BaGaPt (P-6m2); r2SCAN; crystallographic density Dx: 8.34 g/cm^3; energy relative to competing phases: 90 meV/atom; cohesive energy per atom: 4.35 eV atom⁻¹; density of states at the Fermi energy: 0.68 per eV per atom
BaNa2Pb2Se3Te (R3m); r2SCAN+rVV10; crystallographic density Dx: 5.79 g/cm^3; cohesive energy per atom: 3.53 eV atom⁻¹
As2Cs2Ge (Ibam); rev-vdW-DF2; crystallographic density Dx: 4.43 g/cm^3; energy relative to competing phases: -36 meV/atom
As16CaMg7Si8 (P1); r2SCAN; crystallographic density Dx: 3.56 g/cm^3; energy relative to competing phases: 35 meV/atom; cohesive energy per atom: 3.47 eV atom⁻¹
Ni6Pd15Tc23 (Pm); r2SCAN; crystallographic density Dx: 11.44 g/cm^3; energy relative to competing phases: 37 meV/atom; cohesive energy per atom: 5.37 eV atom⁻¹; density of states at the Fermi energy: 0.78 per eV per atom
FER-type zeolite O2Si (Immm); r2SCAN+rVV10; crystallographic density Dx: 1.78 g/cm^3; energy relative to competing phases: 43 meV/atom; cohesive energy per atom: 6.52 eV atom⁻¹; vs observed: O2Si (amorphous, fused quartz glass): density 2.2 g/cm³ (293 K); O2Si (phase not stated): cohesive energy 1861.3 kJ/mol, or 6.4305 eV per atom (atomization enthalpy from thermochemical formation enthalpies)
CsPd2AlGe (P4/nmm); r2SCAN+rVV10; crystallographic density Dx: 5.92 g/cm^3; energy relative to competing phases: 282 meV/atom; cohesive energy per atom: 3.84 eV atom⁻¹; density of states at the Fermi energy: 0.37 per eV per atom
Pt2SbTe3 (R-3); r2SCAN; crystallographic density Dx: 10.27 g/cm^3; energy relative to competing phases: 137 meV/atom; cohesive energy per atom: 3.77 eV atom⁻¹; density of states at the Fermi energy: 0.48 per eV per atom
HfO4Rb2Sr (P2/c); r2SCAN+rVV10; crystallographic density Dx: 6.17 g/cm^3; energy relative to competing phases: 5 meV/atom; cohesive energy per atom: 5.52 eV atom⁻¹
AlLiNd4O8 (Cmmm); r2SCAN; crystallographic density Dx: 7.16 g/cm^3; energy relative to competing phases: 7 meV/atom
O4RuTa (C2/m); r2SCAN; crystallographic density Dx: 8.53 g/cm^3; energy relative to competing phases: 107 meV/atom; cohesive energy per atom: 6.41 eV atom⁻¹; density of states at the Fermi energy: 0.14 per eV per atom
KLiNb2O4 (P63/mmc); r2SCAN; crystallographic density Dx: 5.56 g/cm^3; cohesive energy per atom: 5.79 eV atom⁻¹
NiIr2Ge6 (Immm); r2SCAN; crystallographic density Dx: 9.79 g/cm^3; energy relative to competing phases: 49 meV/atom; cohesive energy per atom: 4.86 eV atom⁻¹; density of states at the Fermi energy: 0.27 per eV per atom
CsSbSc2Te3Zr (R3m); r2SCAN; crystallographic density Dx: 5.51 g/cm^3; energy relative to competing phases: 61 meV/atom; cohesive energy per atom: 4.23 eV atom⁻¹; density of states at the Fermi energy: 0.13 per eV per atom
Hf2N5RbTi2 (R-3m); r2SCAN; crystallographic density Dx: 8.19 g/cm^3; energy relative to competing phases: 75 meV/atom; cohesive energy per atom: 6.31 eV atom⁻¹; density of states at the Fermi energy: 0.19 per eV per atom
AsLiO6Te (R3); r2SCAN+rVV10; crystallographic density Dx: 5.74 g/cm^3; energy relative to competing phases: 97 meV/atom; cohesive energy per atom: 4.04 eV atom⁻¹
HfN4ScTi2 (C2/m); r2SCAN; crystallographic density Dx: 7.44 g/cm^3; energy relative to competing phases: 29 meV/atom; cohesive energy per atom: 6.86 eV atom⁻¹; density of states at the Fermi energy: 0.28 per eV per atom
GaMn2Ta (Fm-3m); r2SCAN; crystallographic density Dx: 10.26 g/cm^3; energy relative to competing phases: 63 meV/atom; cohesive energy per atom: 4.45 eV atom⁻¹; density of states at the Fermi energy: 0.68 per eV per atom
F12NiV2 (P21); r2SCAN+U+rVV10; crystallographic density Dx: 3.63 g/cm^3; energy relative to competing phases: -19 meV/atom
Be2MgO8P2 (R3); r2SCAN; crystallographic density Dx: 2.76 g/cm^3; energy relative to competing phases: 40 meV/atom; cohesive energy per atom: 5.70 eV atom⁻¹
B2FeNaO5 (P-1); r2SCAN; crystallographic density Dx: 3.23 g/cm^3; energy relative to competing phases: 72 meV/atom; cohesive energy per atom: 5.82 eV atom⁻¹
Co2ScSi2Ti (Pmn21); r2SCAN; crystallographic density Dx: 5.36 g/cm^3; energy relative to competing phases: 20 meV/atom; cohesive energy per atom: 5.34 eV atom⁻¹; density of states at the Fermi energy: 0.28 per eV per atom
Ta13Sn2C12 (R-3m); r2SCAN; crystallographic density Dx: 13.33 g/cm^3; energy relative to competing phases: 39 meV/atom; cohesive energy per atom: 8.07 eV atom⁻¹; density of states at the Fermi energy: 0.29 per eV per atom
AlPt12Sn11Te12 (P1); r2SCAN+rVV10; crystallographic density Dx: 10.49 g/cm^3; energy relative to competing phases: 23 meV/atom; cohesive energy per atom: 4.61 eV atom⁻¹; density of states at the Fermi energy: 0.26 per eV per atom
C2CoY (P41); r2SCAN; crystallographic density Dx: 5.96 g/cm^3; energy relative to competing phases: -65 meV/atom; cohesive energy per atom: 6.41 eV atom⁻¹
Te5TlZr4 (P-6m2); r2SCAN; crystallographic density Dx: 7.56 g/cm^3; energy relative to competing phases: 25 meV/atom; cohesive energy per atom: 4.56 eV atom⁻¹; density of states at the Fermi energy: 0.42 per eV per atom
B2BeSi2 (P63mc); r2SCAN; crystallographic density Dx: 2.71 g/cm^3; energy relative to competing phases: 51 meV/atom; cohesive energy per atom: 5.12 eV atom⁻¹
Al14RbTe2Th6Y2 (R-3m); r2SCAN; crystallographic density Dx: 5.96 g/cm^3; energy relative to competing phases: 39 meV/atom; cohesive energy per atom: 4.64 eV atom⁻¹; density of states at the Fermi energy: 0.34 per eV per atom
Ba3Mg2Sn3 (Cmcm); r2SCAN; crystallographic density Dx: 4.85 g/cm^3; energy relative to competing phases: 10 meV/atom; cohesive energy per atom: 3.14 eV atom⁻¹; density of states at the Fermi energy: 0.14 per eV per atom
B4Ga2TiW2 (Immm); r2SCAN; crystallographic density Dx: 10.47 g/cm^3; energy relative to competing phases: 68 meV/atom; cohesive energy per atom: 6.15 eV atom⁻¹; density of states at the Fermi energy: 0.13 per eV per atom
TlVO3 (P21/m); r2SCAN+rVV10; crystallographic density Dx: 6.24 g/cm^3; cohesive energy per atom: 5.27 eV atom⁻¹; vs observed: TlVO3 (Pbcm): density 6.09 g/cm³ (290 K)
Li8Zn4GaGe2VS16 (P-42m); r2SCAN+rVV10; crystallographic density Dx: 2.92 g/cm^3; energy relative to competing phases: 29 meV/atom; cohesive energy per atom: 3.72 eV atom⁻¹